DFT results

| compound | symmetry | case | method | remark | result |
|---|---|---|---|---|---|
| IrAl | - | thin (110)-oriented layer, about 11 Å thick, with Pt for the outermost Al | rev-vdW-DF2 | - | WF 5.89 eV |
| GaAl5P6 | Cm, No. 8 | P-site Sn (Sn_P) (site 2 of 6), 1 in 18 | r²SCAN | doubtful: the moment doesn't fit the electron count, so bands are partly filled on this k-mesh | total spin magnetic moment of the cell 0.778 μ_B; maximum local spin moment 0.261 μ_B |
| Re2WMoTe8 | Pm, No. 6 | - | GGA-PBEsol | doubtful: it includes the strain energy of another functional's geometry | E_form -0.10 eV atom⁻¹ |
| InGaNAs | R3m | (11-20) surface, 5.6 Å film | GGA-PBE | - | average distance from each atom to its closest neighbor 2.175 angstrom; film thickness measured between the outermost atomic centers 4.815 angstrom; minimum interatomic distance 1.923 angstrom |
| SnGe2O6 | C2/c, No. 15 | (001) face, 5.3 Å film | GGA-PBE | - | EA 5.57 eV |
| Al2PSb | R3m | (11-20) surface, 4.1 Å film | PBE0@PBE | - | ionization potential 6.30 eV |
| CoNiB | Fmmm, No. 69 | (110) face, 3.6 Å film | GGA-PBEsol | - | WF 4.74 eV |
| CaMg2Bi2 | P-3m1, No. 164 | neutral Bi-on-Mg antisite defect (Bi_Mg), 30-atom cell | GGA-PBEsol | - | computed largest Eg near the Fermi energy 0.206 eV; computed energy gap between occupied and unoccupied states 0.000 eV |